Computed values

1. La,Ga-codoped m-Hf0.5Zr0.5O2 (P21/c), 3.12% La and 3.12% Ga per cation site, compensating V_O on 1.56% of O sites, no applied stress, one SQS realization with cell contents Hf15Zr15LaGaO63: DFT-r2SCAN (remark: not checked against measurements) smallest of the three pseudocubic lattice parameters 5.141 Å, middle pseudocubic lattice parameter 5.195 Å, long-axis lattice parameter of the pseudocubic cell 5.330 Å
2. P21/c ZrO2 co-doped with 12.5% Ta on the cation sublattice and 6.25% N on the anion sublattice, no applied stress, one SQS realization with cell contents Zr28Ta4O60N4: DFT (LDA) (remark: not checked against measurements) smallest of the three pseudocubic lattice parameters 5.071 Å, middle pseudocubic lattice parameter 5.149 Å, long-axis lattice parameter of the pseudocubic cell 5.244 Å
3. nonpolar orthorhombic Pbcn HfO2 co-doped with 6.25 cat.% Al and 3.12 cat.% Ce and charge-compensated by vacancies on 1.56% of the oxygen sites, no applied stress, one SQS realization with cell contents Hf29Al2CeO63: r2SCAN+rVV10 (remark: not checked against measurements) smallest of the three pseudocubic lattice parameters 4.951 Å, middle pseudocubic lattice parameter 5.152 Å, long-axis lattice parameter of the pseudocubic cell 5.592 Å
4. monoclinic P21/c ZrO2 with 3.12% cation-site Be doping and 1.56% of O sites vacant for charge compensation, in-plane lattice fixed to the polar phase's (001) plane at +2% biaxial strain, most stable orientation of this phase, one Zr31BeO63 special quasirandom structure: DFT-PBEsol (remark: not checked against measurements) smallest of the three pseudocubic lattice parameters 5.124 Å, middle pseudocubic lattice parameter 5.170 Å, long-axis lattice parameter of the pseudocubic cell 5.358 Å
5. monoclinic P21/c HfO2 with 3.12% cation-site Mg doping and 1.56% of O sites vacant for charge compensation, in-plane lattice fixed to the polar phase's (001) plane at +1% biaxial strain, most stable orientation of this phase, one Hf31MgO63 special quasirandom structure: DFT-r2SCAN (remark: not checked against measurements) smallest of the three pseudocubic lattice parameters 5.078 Å, middle pseudocubic lattice parameter 5.240 Å, long-axis lattice parameter of the pseudocubic cell 5.291 Å
6. monoclinic P21/c Hf0.5Zr0.5O2 with 9.38% cation-site Pb doping and 4.69% of O sites vacant for charge compensation, no applied stress, one SQS realization with cell contents Zr15Hf14Pb3O61: DFT-HSE06 (remark: not checked against measurements) smallest of the three pseudocubic lattice parameters 5.180 Å, middle pseudocubic lattice parameter 5.184 Å, long-axis lattice parameter of the pseudocubic cell 5.355 Å
7. (Gd, Nb) co-doped monoclinic HfO2 (P21/c) with 12.5% Gd and 12.5% Nb on the cation sites, no applied stress, one SQS realization with cell contents Hf24Gd4Nb4O64: DFT-HSE06 (remark: not checked against measurements) smallest of the three pseudocubic lattice parameters 5.156 Å, middle pseudocubic lattice parameter 5.204 Å, long-axis lattice parameter of the pseudocubic cell 5.340 Å
8. monoclinic P21/c HfO2 with 6.25% cation-site Er doping and 1.56% of O sites vacant for charge compensation, in-plane lattice fixed to the polar phase's (111) plane at 0% biaxial strain, most stable orientation of this phase, one Hf30Er2O63 special quasirandom structure: DFT-PBEsol (remark: not checked against measurements; the monoclinic phase is strongly distorted) smallest of the three pseudocubic lattice parameters 5.073 Å, middle pseudocubic lattice parameter 5.175 Å, long-axis lattice parameter of the pseudocubic cell 5.380 Å